Simulation summary

Task: estimate the CCSD(T)//ωB97X-D3(BJ) result for the gas-phase dissociative ionization e⁻ + GeMeBr3 → GeMeBr2⁺ + Br + 2 e⁻ (remark: not checked against measurements).
Answer: thermochemical threshold energy at 0 K 10.82 eV

Q: What does scalar-relativistic r2SCAN give for a two-atom system of uncharged V and Ag in free space (lowest of the calculated electronic states)?
A: The energy of the next electron configuration found above the lowest (0.8 Å apart) is 1 eV, the energy of the next electron configuration found above the lowest (1 Å apart) is 0.97 eV, the energy of the next electron configuration found above the lowest (1.1 Å apart) is 0.53 eV, the energy of the next electron configuration found above the lowest (1.2 Å apart) is 0.06 eV, the energy of the next electron configuration found above the lowest (1.3 Å apart) is 0.23 eV and the energy of the next electron configuration found above the lowest (1.4 Å apart) is 0.35 eV.

Task: estimate the RPBE//rev-vdW-DF2 result for RuH(PF3)4* → Ru(PF3)4* + H* on the Al-terminated RuAl(100) surface (remark: this method puts whole depositions too far uphill).
Answer: reaction energy (each species adsorbed separately) -0.29 eV

Task: estimate the r2SCAN-D4//ωB97X-D3(BJ) result for the gas-phase dissociation BCl3(PMe3) → BCl3 + PMe3 (remark: not checked against measurements).
Answer: bond dissociation energy at 0 K 1.31 eV